Computed values

DFT (r2SCAN) run on Zr2AlC MAX phase in P6_3/mmc, No. 194 finished: elongation of the Wulff polyhedron = 1.15, degree of flatness of the equilibrium particle shape = 1, surface area fraction of the dominant form on the equilibrium crystal shape = 42 %, weighted surface energy of the Wulff shape = 1.87 J/m^2, E_f of a 5 nm nanoparticle = -0.485 eV per atom, sphericity Ψ of the equilibrium particle shape = 0.94
HSE06 with spin-orbit coupling where it matters, averaged at 300 K, over all directions run on PrLuSe3 in Pnma (remark: without spin-orbit coupling) finished: ⟨mh*⟩ (HSE06) = 0.57 m_e
r²SCAN+rVV10 run on Ba4Cu in Cmce, No. 64, (111) face (remark: perhaps lowered by a distortion) finished: surface energy per unit area = 0.40 J/m^2
hybrid DFT (HSE06) run on B3 zinc(II) oxide, neutral O monovacancy (V_O), oxygen chemical potential at its upper limit finished: formation enthalpy = 4.00 eV
r²SCAN+rVV10 run on La2Mg7 in P-3m1, No. 164 finished: compression modulus = 39 GPa
hybrid DFT (HSE06) run on Cs2LiPSe4 in Fddd finished: calculated band gap = 2.86 eV
r²SCAN+U run on Ba7Cu24ScO32 in Cm, No. 8 finished: volume per atom = 14.5 Å³ per atom
DFT (r2SCAN) run on Zr2Ni7 in C2/m, (26-1) surface, no spin finished: surface energy per unit area = 2.42 J/m^2
DFT (r2SCAN) run on Sr3V2O8 in R-3m, (0001) surface finished: E_vac − E_VBM = 4.55 eV
r²SCAN+rVV10 run on La3Pt8Ga3 in C2/m, No. 12, (001) face finished: workfunction = 3.92 eV
DFT (r2SCAN) run on Ti2Ni3Zn in P6_3/mmc, No. 194, (0001) face finished: r2SCAN-calculated oxygen adsorption energy ΔE_O = -1.496 eV
DFT (PBEsol) run on NbP in I41md, (107) surface finished: surface energy per unit area = 2.58 J/m^2